We ran HSE on O on C's site next to S on C's site in 4H-SiC (P63mc) (4H polytype, charge +1, spin 1/2, on the hexagonal site of C and the hexagonal site of C, about C1 symmetry, nucleus: Si with 3 C at 1.83 to 1.85 Å and 1 S at 2.17 Å, 4.55 Å from the atom with the most spin) (remark: probably depends on the cell's size; sensitive to the k-mesh; rough, as it's sensitive to the k-mesh; the isotropic part lacks core polarization) and found that its isotropic HFCC of ²⁹Si is -47.6 MHz and its ²⁹Si anisotropic hyperfine parameter b (with A∥ = a + 2b) is -1.00 MHz.
When gold at a substitutional site paired with the sodium interstitial in elemental silicon (Si) (charge -1, spin 1/2, about C1 symmetry, nucleus: Si with 4 Si at 2.35 to 2.36 Å, 5.89 Å from the atom with the most spin) is calculated with DD-PBE0 on HSE06 geometries (remark: the isotropic part lacks core polarization), the isotropic HFCC of ²⁹Si is -20.2 MHz and the ²⁹Si anisotropic hyperfine parameter b (with A∥ = a + 2b) is -3.64 MHz.